Simulation summary

At the ωB97X-D3(BJ) level, the encounter complex of PtCl2(CO) and N2H4 en route to the oxidative-addition product Pt(NH2)2Cl2(CO) in the gas phase (multiplicity = 1) shows a breaking N–N bond length of 1.45 Å, a bond order (Mayer) of the cleaving N–N bond of 1.06, a platinum–nitrogen distance of the shorter bond formed during the reaction of 2.07 Å, a platinum–nitrogen Mayer bond order for the shorter bond formed during the reaction of 0.56, an internuclear distance R(Pt–N) for the longer bond formed on going from reactants to products of 3.01 Å and a Pt–N bond order (Mayer) for the longer of the bonds formed in the reaction of 0.05. According to ωB97X-D3(BJ), the gas-phase oxidative addition RhCl(PF3)2 + N2H4 → Rh(NH2)2Cl(PF3)2 (remark: a species has a lower, rearranged form; the path may end in a higher isomer of the product; a species is a high-lying triplet, not what would really form) has an interatomic distance across the former N–N bond in the product of 3.86 Å, a MBO(N···N) in the product, broken bond of 0.14, a d(Rh–N) of the new bond in the product of 1.94 Å, a Rh-N Mayer BO (bond formed, product) of 1.01 and a Rh Hirshfeld charge (product) of 0.30 e. At the ωB97X-D3(BJ) level, the reactant complex of the gas-phase oxidative addition CoCp(CO) + N2H4 → Co(NH2)2Cp(CO) (triplet) shows a breaking N–N bond length of 1.43 Å, a bond order (Mayer) of the cleaving N–N bond of 1.09, a cobalt–nitrogen distance of the shorter bond formed during the reaction of 2.19 Å, a cobalt–nitrogen Mayer bond order for the shorter bond formed during the reaction of 0.33, an internuclear distance R(Co–N) for the longer bond formed on going from reactants to products of 3.11 Å and a Co–N bond order (Mayer) for the longer of the bonds formed in the reaction of 0.00.